{"compound": "monoclinic hafnium(IV) oxide", "system": "Si_{Hf}–Nb_{Hf} pair, total magnetic moment 1 μB for q = 0 and 2 μB for q = -1, metastable configuration at q = 0", "method": "HISS", "remark": "such values missed their lab check", "lattice relaxation energy in charge state 0, starting from the relaxed structure of charge state -1 [eV]": 0.99, "Huang–Rhys factor in charge state 0, starting from the geometry of charge state -1": 17, "1D effective phonon energy ħΩ, charge 0, 0/-1 CCD [meV]": 54, "lattice relaxation energy in charge state -1, starting from the relaxed structure of charge state 0 [eV]": 0.98, "Huang–Rhys factor in charge state -1, starting from the geometry of charge state 0": 17, "1D effective phonon energy ħΩ, charge -1, 0/-1 CCD [meV]": 52}
{"compound": "corundum (aluminum(III) oxide)", "system": "Re_{Al} defect, N↑ − N↓ equivalent to 1 μB at q = -1 and 0 μB at q = -2", "method": "DD-r2SCAN", "remark": "such values missed their lab check", "lattice relaxation energy in charge state -1, starting from the relaxed structure of charge state -2 [eV]": 1.25, "Huang–Rhys factor in charge state -1, starting from the geometry of charge state -2": 19, "1D effective phonon energy ħΩ, charge -1, -1/-2 CCD [meV]": 56, "lattice relaxation energy in charge state -2, starting from the relaxed structure of charge state -1 [eV]": 1.21, "Huang–Rhys factor in charge state -2, starting from the geometry of charge state -1": 19, "1D effective phonon energy ħΩ, charge -2, -1/-2 CCD [meV]": 54}
{"compound": "4H-SiC", "space_group": "P63mc", "system": "Sc on Si's site next to interstitial C, on the quasi-cubic site of Si, net spin 1 μB at charge 0 and 0 μB at charge -1, in a metastable form at charge -1", "method": "DD-r2SCAN", "remark": "such values missed their lab check", "lattice relaxation energy in charge state 0, starting from the relaxed structure of charge state -1 [eV]": 0.58, "Huang–Rhys factor in charge state 0, starting from the geometry of charge state -1": 9.3, "1D effective phonon energy ħΩ, charge 0, 0/-1 CCD [meV]": 58, "lattice relaxation energy in charge state -1, starting from the relaxed structure of charge state 0 [eV]": 0.58, "Huang–Rhys factor in charge state -1, starting from the geometry of charge state 0": 8.8, "1D effective phonon energy ħΩ, charge -1, 0/-1 CCD [meV]": 61}
{"compound": "diamond cubic elemental silicon", "system": "Siᵢ–Au_{Si} pair, N↑ − N↓ equivalent to 0 μB at q = +1 and 1 μB at q = 0", "method": "DD-r2SCAN", "remark": "it has rearranged away from the named sites; one charge is never the lowest (negative U); such values missed their lab check", "lattice relaxation energy in charge state +1, starting from the relaxed structure of charge state 0 [eV]": 0.19}